cubic CsCl(100) on tetragonal Pb₂ZrTiO₆(110) [perovskite (100)] / r²SCAN+rVV10 with HSE06 band edges / valence-band edge of CsCl above that of Pb₂ZrTiO₆: -2.57 eV
film of fcc Au(111) on trigonal La₂O₃(0001) / r²SCAN+rVV10 / shortest interatomic distance across the interface: 2.40 Å / interface dipole Δ: 1.17 eV
Pm-3m HoRh(100) on Fm-3m SrTe(100) / r²SCAN+rVV10 with HSE06 band edges (remark: this method failed a lab check: a barrier's change between two metals on one substrate; 4f levels left out) / n-type barrier height: 0.339 eV / p-type barrier height: 1.86 eV
cubic Na₂S(111) on cubic CdTe(111)B, fit 2 / r²SCAN+rVV10 with HSE06 band edges / valence-band edge of Na₂S above that of CdTe: -1.41 eV / conduction-band edge of Na₂S above that of CdTe: 0.883 eV
orthorhombic CaB₂O₄(001) on cubic ZnGa₂O₄(110) / r²SCAN+rVV10 with HSE06 band edges / valence-band edge of CaB₂O₄ above that of ZnGa₂O₄: -0.403 eV / conduction-band edge of CaB₂O₄ above that of ZnGa₂O₄: 2.40 eV
cubic SrF₂(111) on rhombohedral MoS₂(0001) / r²SCAN+rVV10 with HSE06 band edges / valence-band edge of SrF₂ above that of MoS₂: -3.58 eV / conduction-band edge of SrF₂ above that of MoS₂: 4.08 eV
film of VGe₂ on Si(110) / r²SCAN with HSE06 band edges / n-type barrier height: 0.333 eV / p-type barrier height: 0.786 eV
interface of Zn₀.₀₆₂₅Cd₀.₉₃₇₅Se with MgS₀.₁₈₇₅Se₀.₈₁₂₅, pseudomorphic on InP(001) / HSE06+SOC / conduction-band edge of MgS₀.₁₈₇₅Se₀.₈₁₂₅ above that of Zn₀.₀₆₂₅Cd₀.₉₃₇₅Se: 1.24 eV / valence-band edge of Zn₀.₀₆₂₅Cd₀.₉₃₇₅Se above that of MgS₀.₁₈₇₅Se₀.₈₁₂₅: 1.01 eV / calculated band gap of Zn₀.₀₆₂₅Cd₀.₉₃₇₅Se: 1.36 eV / calculated band gap of MgS₀.₁₈₇₅Se₀.₈₁₂₅: 3.61 eV
chalcopyrite MgGeP₂(001) on hexagonal CuScO₂(112̄0) / r²SCAN+rVV10 with HSE06 band edges / valence-band edge of MgGeP₂ above that of CuScO₂: 0.312 eV / conduction-band edge of MgGeP₂ above that of CuScO₂: -1.26 eV
film of bcc Ta(110) on cubic Ge(100), fit 3 / r²SCAN+rVV10 (remark: this method failed a lab check: work of separation) / work of separation: 3.15 J/m2
film of cubic ScAs(100) on cubic BaSnO₃(100) / r²SCAN+rVV10 / shortest interatomic distance across the interface: 2.27 Å / interface dipole Δ: 0.506 eV
I-42d CuGaSe2(110) on F-43m SiGe(110) / r²SCAN+rVV10 with HSE06 band edges / valence-band edge of CuGaSe₂ above that of SiGe: -0.730 eV / conduction-band edge of CuGaSe₂ above that of SiGe: -0.374 eV
Ti2ReCo2Be (P4/mmm) / GGA-PBEsol / V/N: 12.1 Å³ per atom
Pm-3m FeRh(100) on Fm-3m MgO(100) / r²SCAN+rVV10 with HSE06 band edges (remark: this method failed a lab check: a barrier's change between two metals on one substrate) / n-type barrier height: 2.93 eV / p-type barrier height: 3.77 eV
orthorhombic LuB₃ (#55) / r²SCAN / total magnetic moment per atom: 0.00 μB per atom
hexagonal ZnO(112̄0) on rhombohedral InF₃(011̄2) / r²SCAN+rVV10 with HSE06 band edges / valence-band edge of ZnO above that of InF₃: 2.73 eV / conduction-band edge of ZnO above that of InF₃: -1.18 eV